First-principles data

compound; symmetry; system; theory; remark; highest optical phonon frequency at Γ [cm⁻¹]
BaRh2Sb2; I4/mmm, tetragonal; -; HSE06 hybrid DFT; without LO-TO splitting; 228
LaAg2GaS4; I-4; -; MACE-MPA-0 (machine-learned potential); without LO-TO splitting; 301
Ba2Bi2O2S3; C2/m; -2.25% biaxial strain in the (100) plane; r2SCAN meta-GGA; without LO-TO splitting; 574
SrAuZn2Sn; I4mm, tetragonal; -; HISS; without LO-TO splitting; 169
Ir2InPb; P4/mmm; -; vdW-DF-cx; without LO-TO splitting; 186
ordered Hg0.5Zn0.5Se0.5S0.5; Cc, monoclinic; -; HSE06 hybrid DFT; without LO-TO splitting; 298
ZnAlBO4; I-4, tetragonal; under 4 GPa pressure; r2SCAN meta-GGA; without LO-TO splitting; 957
MgZnSi; F-43m, cubic; -; r2SCAN meta-GGA; without LO-TO splitting; 253
Al3PAsSb; Cm, monoclinic; -; DFT (PBEsol); without LO-TO splitting; 415
Hf2S3; R-3m, rhombohedral; -; rVV10; without LO-TO splitting; 346
ordered Cd0.8Hg0.2S0.8Se0.2; R3m, rhombohedral; -; DFT (PBEsol); without LO-TO splitting; 290
NaAlS2; C2, monoclinic; -; DFT (PBEsol); without LO-TO splitting; 518
CdPb2As2; R-3m, rhombohedral; -; r2SCAN+rVV10; without LO-TO splitting; 168
GeSi2; Imma, orthorhombic; -1% [010] uniaxial strain; r2SCAN meta-GGA; without LO-TO splitting; 509
Y2PtAl3; R-3m; -; MACE-MPA-0 (machine-learned potential); without LO-TO splitting; 330
CrAu2Pd; P4/mmm; -; HSE12; without LO-TO splitting; 203
KPO3; R3m; -; SevenNet-0 (machine-learned potential); without LO-TO splitting; 1178
ordered Hf0.5Zr0.5O2; I-4m2, tetragonal; under 10 GPa pressure; DFT (PBEsol); without LO-TO splitting; 687
BaPbWO6; P312, trigonal; -; PET-MAD-S 1.6 (machine-learned potential); without LO-TO splitting; 767
TaAu; P4/nmm, tetragonal; +1.2% [100] uniaxial strain; PET-OMAD-S (machine-learned potential); without LO-TO splitting; 175
MgPd3Au2; P-3m1; on the lattice of MgPd3Cu2; DFT (PBEsol); without LO-TO splitting; 323
AgHg2GaS4; I-42m, tetragonal; -; HSE06 hybrid DFT; without LO-TO splitting; 335
Na2ThSb2; P-3m1, trigonal; -; DFT-LDA; without LO-TO splitting; 182
LaCuO3; R-3c, rhombohedral; (10-10) biaxial strain, ε = -1.5%; DFT (PBEsol); without LO-TO splitting; 612